Computed values

Crystal & System & Theory & Remark & Change in Gibbs energy on reaction at 25 °C [kJ mol⁻¹] \\
\hline
the aqueous reaction H2O2 + Si(OH)3(SiH2PH2) → H2O + Si(OH)3(OSiH2PH2) & undissociated molecules at 1 mol/L in pure water, no explicit solvent & DLPNO-CCSD(T)/CBS//B3LYP-D4 plus ωB97M-V/SMD solvation & checked against only a few measurements & -559.4 \\
the aqueous reaction H14N6Si4 (SMILES N[Si]1(N)N[SiH2]N[SiH2]N[SiH2]N1) + H3PO4 → Si(NH2)2(OP(O)(OH)2)(NHSiH2NHSiH2NHSiH2NH2) & undissociated molecules at 1 mol/L in pure water, no explicit solvent & PBE0-D3(BJ)/SMD//B3LYP-D4 & checked against only a few measurements & -65.7 \\
transformation of HCl plus Sn(OH)(OSnOH) into SnCl(OH) plus Sn(OH)2 under aqueous conditions & 1 molar in pure water, molecules treated as undissociated, explicit solvent omitted & PBE0-D3(BJ)/SMD//B3LYP-D4 & checked against only a few measurements & -82.9 \\
reaction H3PO4 + Al(NH2)2(NH3)(NHAl(NH2)2(NH3)) → P(O)(OH)2(OAl(NH2)2(NH3)) + Al(NH2)3(NH3) in aqueous solution & 1 molar in pure water, molecules treated as undissociated, explicit solvent omitted & DLPNO-CCSD(T)/CBS//B3LYP-D4 plus ωB97M-V/SMD solvation & checked against only a few measurements & -160.7 \\